Computed values

* HfTiSSe3, neutral S vacancy in a sheet, 36-atom cell: r²SCAN thickness between the outermost atoms 3.283 Å, average outward movement of the atoms coordinating the defect site 0.438 Å, largest displacement magnitude among host-lattice atoms 0.452 Å
* IrRhCoAl3 [P4mm], (110) surface, 6.2 Å film: GGA-PBEsol vacuum work function 4.96 eV
* rhombohedral Cd2BiSbO6 [R3]: LDA C33 131.2 GPa, C44 32.26 GPa, highest phonon frequency at q = 0 for the cell used in the calculation 631.8 1/cm, Poisson's ratio νH in the Hill approximation 0.357, longitudinal sound speed in the polycrystalline material 4.691 km/s, transverse acoustic velocity vT in polycrystalline form 2.213 km/s
* Ta2VO6 [P42/mnm], Al substituting for V, 1 in 4: GGA-PBEsol (remark: not the ground state; doubtful: the moment doesn't fit the electron count, so bands are partly filled on this k-mesh) net μ_spin per cell 8.558 μ_B, largest local magnetic moment (spin contribution) 1.827 μ_B